{"formula": "SnPb₂CGe₂", "sg": "I-4m2, no. 119", "case": "+5.4% shear strain between [001] and [110]", "xc": "PBEsol", "lowest zone-centre optic mode frequency (negative when imaginary) [1/cm]": 33.22}
{"formula": "Zn₄SeS₃Br₄", "sg": "P1, no. 1", "xc": "r2SCAN", "lowest zone-centre optic mode frequency (negative when imaginary) [1/cm]": 38.95, "mean clamped-ion dielectric constant": 4.592, "n_avg (long-wavelength limit, mean over directions)": 2.143}
{"formula": "CsFeF6", "sg": "R-3m", "xc": "PBEsol", "lowest zone-centre optic mode frequency (negative when imaginary) [1/cm]": -43.71}
{"formula": "Y₆Zn₃AlGa₂", "sg": "Immm, no. 71", "case": "+3.6% uniaxial strain along [001], other dimensions held", "xc": "PBEsol", "lowest zone-centre optic mode frequency (negative when imaginary) [1/cm]": 58.66}
{"formula": "ScO2", "sg": "C2/m", "xc": "PBEsol", "lowest zone-centre optic mode frequency (negative when imaginary) [1/cm]": 194.0}
{"formula": "ordered Si₀.₅Ge₀.₅Cl₂", "sg": "Pmn2₁, no. 31", "case": "+1% biaxial strain in the (100) plane", "xc": "rVV10", "lowest zone-centre optic mode frequency (negative when imaginary) [1/cm]": 15.66}
{"formula": "InGaAl₃N₅", "sg": "R3m, no. 160", "xc": "PET-OMAD-S (machine-learned potential)", "lowest zone-centre optic mode frequency (negative when imaginary) [1/cm]": 75.12, "direction-averaged lattice contribution to the thermal conductivity at 300 K [W/mK]": 77.10, "basal-plane (⊥ c) lattice thermal conductivity at T = 300 K [W/mK]": 100.7, "average lattice thermal conductivity of the isotopically pure crystal at 300 K [W/mK]": 79.10}
{"formula": "La₄N₂S₂Se", "sg": "C2/m, no. 12", "xc": "PET-OMat-S (machine-learned potential)", "lowest zone-centre optic mode frequency (negative when imaginary) [1/cm]": 76.63}
{"formula": "HfFeGa₅", "sg": "P4/mmm, no. 123", "case": "-1.2% uniaxial strain along [100]", "xc": "PBEsol", "lowest zone-centre optic mode frequency (negative when imaginary) [1/cm]": 98.91}
{"formula": "SrGeNb₂O₈", "sg": "C2/m, no. 12", "xc": "HSE12s", "lowest zone-centre optic mode frequency (negative when imaginary) [1/cm]": 72.72}
{"formula": "ScInS₂", "sg": "P6₃/mmc, no. 194", "xc": "PBEsol", "lowest zone-centre optic mode frequency (negative when imaginary) [1/cm]": 37.34}
{"formula": "SnTe₂", "sg": "P-3m1, no. 164", "xc": "LDA", "lowest zone-centre optic mode frequency (negative when imaginary) [1/cm]": 110.5}
{"formula": "ScGe2", "sg": "Cmcm", "case": "+1% biaxial strain in the (001) plane", "xc": "HSE06", "lowest zone-centre optic mode frequency (negative when imaginary) [1/cm]": 83.79}
{"formula": "BaNbP₂O₈", "sg": "C2/m, no. 12", "case": "+0.75% uniaxial strain along [100]", "xc": "PBEsol", "lowest zone-centre optic mode frequency (negative when imaginary) [1/cm]": 49.68}
{"formula": "In₄Al₂NSbAs₄", "sg": "Pm, no. 6", "case": "+0.5% uniaxial strain along [100]", "xc": "PBEsol", "lowest zone-centre optic mode frequency (negative when imaginary) [1/cm]": 32.61}
{"formula": "Be₂CuAlTe₄", "sg": "I-42m, no. 121", "xc": "HISS", "lowest zone-centre optic mode frequency (negative when imaginary) [1/cm]": 81.40}